{"compound": "Mn₂MgB₂", "space_group": "I4/mmm, no. 139", "method": "LDA (VWN)", "computed E_gap [eV]": 0.00}
{"compound": "Ga₇InTe₃Se₅", "space_group": "P3m1, no. 156", "system": "under biaxial strain of +3% in the (0001) plane, other dimensions fixed", "method": "GW (G0W0 from r²SCAN)", "computed E_gap [eV]": 0.91}
{"compound": "TlInAl2Po4", "space_group": "I422", "method": "r²SCANh", "computed E_gap [eV]": 0.50}
{"compound": "In3Ga4Sb3As4", "space_group": "R3m", "system": "-2% biaxial strain in the (10-10) plane", "method": "DFT (PBEsol)", "computed E_gap [eV]": 0.00}